DFT results

r²SCAN+rVV10 on rev-vdW-DF2 geometries gives an ordered monolayer of the phosphonic acid C11H23O3P (R-PO(OH)2 → RPO3H* + H*, R = undec-10-enyl, H* on a surface anion) on bare monoclinic WO3(001) substrate (1.84 molecules per nm², 1 per cell) (remark: this kind of calculation missed its lab check; such changes were mostly too negative; protons moved, so the layer isn't quite the equation's product) a change in work function on coating (the step in the vacuum level, with no band bending) of -1.01 eV. optB88-vdW on rev-vdW-DF2 geometries predicts that an ordered monolayer of the amine C4H11N (R-NH2 → RNH2*, R = butyl) on clean aluminum (111) surface (4.15 molecules per nm², 2 per cell) (remark: this kind of calculation missed its lab check; such changes were mostly too negative; noisy by about 0.05 eV; a thicker slab binds a little more weakly; its size may be too small, as electrons may leak into the layer) has a change in work function on coating of -2.38 eV. r²SCAN+rVV10 on rev-vdW-DF2 geometries gives an ordered monolayer of the thiol C10H5F17S (R-SH → RS* + H*, R = 1H,1H,2H,2H-perfluorodecyl, H* on a surface anion) on clean rutile SnO2(110) slab (3.11 molecules per nm², 2 per cell) (remark: this kind of calculation missed its lab check; sensitive to the slab's thickness; such changes were mostly too negative) a change in work function on coating (the step in the vacuum level, with no band bending) of -0.21 eV. optB88-vdW on rev-vdW-DF2 geometries predicts that an ordered monolayer of the aminosilane C12H29NSi (O-H* + R-SiMe2(NMe2) → O-SiMe2R* + HNMe2, R = octyl) on hydroxylated wurtzite ZnO(0001), with 5.6 bridging OH per nm² (2.77 molecules per nm², 1 per cell) (remark: this kind of calculation missed its lab check; the polar slab has an unscreened field; such changes were mostly too negative) has a change in work function on coating (the step in the vacuum level, with no band bending) of 0.76 eV. r²SCAN+rVV10 on rev-vdW-DF2 geometries predicts that an ordered monolayer of the phosphonic acid C11H23O3P (R-PO(OH)2 → RPO3H* + ½ H2, R = undec-10-enyl) on clean platinum (111) surface (5 molecules per nm², 1 per cell) (remark: this kind of calculation missed its lab check; such changes were mostly too negative; includes a rearrangement of the surface) has a change in work function on coating of -1.86 eV.